Simulation summary

According to hybrid DFT (HSE06), the (101) surface of MnRh5In4 (P4/mmm, #123) (film 9.3 angstroms in thickness) has a work function of 3.76 eV.
According to DFT (PBEsol), the (110) surface of Mg2NiAg (P4/mmm) (10.8 Å film) has a work function of 4.00 eV.
According to BEEF-vdW, a (110)-oriented slab of ThAu2In (~12 Å thick) has a work function of 4.16 eV.
According to DFT-LDA, the (0001) surface of Ni2CuSn4 (R-3m, #166) (film 8.6 angstroms in thickness) has a work function of 4.32 eV.
At the hybrid DFT (HSE06) level, the (110) surface of V3PN (Cmcm) (5.9 Å film) shows a work function of 3.85 eV.
According to DFT (PBEsol), the (010) surface of Sc3AsTe2 (C2/c, #15) (film 12.0 angstroms in thickness) has a work function of 3.55 eV.
At the DFT (PBEsol) level, the (10-11) surface of PtAu8Ag6 (R-3, #148) (film 11.7 angstroms in thickness) shows a work function of 4.67 eV.
At the DFT (PBEsol) level, the (001) surface of Co2Ge (P4/nmm, #129) (film 17.5 angstroms in thickness) shows a work function of 4.60 eV.
According to DFT (PBEsol), the (110) surface of zircon-type LuCrO4 (film 9.9 angstroms in thickness) has a work function of 4.93 eV.
At the WC level, the (101) surface of Cu2SiSe4 (I-42m) (4.7 Å film) shows a work function of 5.68 eV.
At the DFT (PBEsol) level, the (100) surface of NbNiAl2 (I-4m2, #119) (film 3.8 angstroms in thickness) shows a work function of 3.98 eV.
According to DFT (r2SCAN), the (110) surface of CsCl-type CaHg (film 7.9 angstroms in thickness) has a work function of 3.15 eV.
According to DFT (PBEsol), the (100) surface of Ta3Mo (I4/mmm, #139) (film 4.6 angstroms in thickness) has a work function of 4.65 eV.
At the vdW-DF3-opt2 level, the (10-10) surface of WCo (P63/mmc, #194) (film 12.4 angstroms in thickness) shows a work function of 5.03 eV.
At the r²SCAN+rVV10 level, the (110) surface of ScIrCoIn (F-43m) (4.4 Å film) shows a work function of 3.77 eV.
According to hybrid DFT (HSE06), the (110) surface of CoCu2 (P2/m, #10) (film 8.5 angstroms in thickness) (remark: doubtful: the cells may be in different spin or electronic states, so their differences needn't come from the stated change) has a work function of 4.28 eV.
At the optB88-vdW level, the (110) surface of MgNbPt2 (P4/mmm, #123) (film 10.1 angstroms in thickness) shows a work function of 4.59 eV.
At the r²SCAN+rVV10 level, the (010) surface of Ni3CuSn3 (Cm) (6.1 Å film) shows a work function of 4.54 eV.
At the rev-vdW-DF2 level, the (010) surface of La2AlSi (Pmc21) (18.2 Å film) shows a work function of 3.52 eV.
According to DFT (r2SCAN), the (100) surface of MoCoNi2 (I4/mmm, #139) (film 5.2 angstroms in thickness) has a work function of 4.64 eV.
According to r²SCAN+rVV10, the (010) surface of CoPS (Pmn21, #31) (film 13.1 angstroms in thickness) has a work function of 5.21 eV.
According to hybrid DFT (HSE06), the (010) surface of CaNi2P4 (Fddd, #70) (film 4.6 angstroms in thickness) has a work function of 4.10 eV.
At the hybrid DFT (HSE06) level, the (001) surface of CoNi2Se4 (C2/m) (5.3 Å film) shows a work function of 5.47 eV.
At the DFT-LDA level, the (110) surface of Sc4ZrAg (P4/mmm, #123) (film 9.0 angstroms in thickness) shows a work function of 3.33 eV.
At the DFT (r2SCAN) level, a (100)-oriented slab of Hf2Si (thickness ~10 Å, Zr replacing the outermost Hf atoms) shows a work function of 2.72 eV.
At the hybrid DFT (HSE06) level, the (11-20) surface of Ba2Pt6GaAs (R-3m, #166) (film 10.0 angstroms in thickness) shows a work function of 4.19 eV.
At the vdW-DF-cx level, the (010) surface of La5CoAu2 (Pbam, #55) (film 12.4 angstroms in thickness) shows a work function of 1.89 eV.
At the HSE12s level, the (11-20) surface of NiSnBi (R-3m) (8.5 Å film) shows a work function of 4.45 eV.
According to DFT (r2SCAN), the (101) surface of Ta4IrCo (P4/mcc, #124) (film 5.9 angstroms in thickness) has a work function of 4.33 eV.
At the N12 level, the (001) surface of NiAuSn3 (P21/c, #14) (film 8.4 angstroms in thickness) shows a work function of 3.93 eV.
According to DFT (PBEsol), the (11-20) surface of LaYCu2Si2 (P-3m1, #164) (film 4.1 angstroms in thickness) (remark: doubtful: the cells may differ in a second way, such as a distortion that only some of them made, so their differences needn't come from the stated change) has a work function of 3.15 eV.
At the hybrid DFT (HSE06) level, the (001) surface of NiAu2Sn4 (C2/m, #12) (film 17.3 angstroms in thickness) shows a work function of 4.60 eV.